crystal	symmetry	case	functional	computed band gap [eV]	observed
AgPb₂Br₅	C2/c	at 1 GPa	r2SCAN	2.3	-
Ba₂Bi₂O₂Se₃	C2/m	-	DD-r2SCANH	2.2	-
CoNiB₂	Pmn2₁	-	r2SCAN+rVV10	0.0	-
IrRhPt₁₀	C2/m	+4.5% biaxial strain in the (001) plane, other dimensions held	HSE12	0.0	-
Mg₂ScAl₃O₈	R3̄m	-	evGW0@r2SCAN	7.6	-
ordered GeS₀.₄Te₀.₆	Cm	-	HSE06	0.8	-
Cd2Mn5Te7	R3m	on the lattice of Cd2Zn5Te7	PBEsol	0.0	-
ordered Ga₀.₅Al₀.₅N	Pmc2₁	-1% biaxial strain in the (001) plane	HSE06	4.5	-
NbRhAu	I4mm	-	HSE06	0.0	-
Ca₂PbBr₆	C2/m	+1.2% biaxial strain in the (001) plane	GW (G0W0@PBE)	5.0	-
zinc-blende boron phosphide	F4̄3m	-0.8% uniaxial strain along [001]	PBEsol	1.0	unstrained BP (F-43m): band gap 2.0 eV (298 K)
Ag₂CdZrS₄	I4̄2m	-1% biaxial strain in the (100) plane	mBJ	1.9	-
MgHg₂Zn₃S₆	P3m1	at 1.5 GPa	evGW0@r2SCAN	2.0	-
LN-type zinc metatitanate	-	+3% biaxial strain in the (0001) plane	HSE06	4.5	unstrained ZnTiO3 (R-3): band gap 3.06 eV
Sc₂AlN₃	C2/m	+1.5% shear strain between [010] and [100]	HSE06	1.4	-
ScInZnSe3	Cmcm	-	r2SCAN0	2.7	-